Computed values

LDA run on LaGeSn (space group I-4m2), (100) surface, 4.3 Å film finished: mean density of states in a window of roughly ±0.2 eV centred on E_F = 0.673 states/eV per atom
PET-OMAD-S (machine-learned potential) run on Hf2Zr2C3N (space group R-3m, No. 166), neutral vacancy on the C sublattice (next to 3 Hf and 3 Zr), 32-atom supercell, elemental reference states finished: ΔE_f = 2.06 eV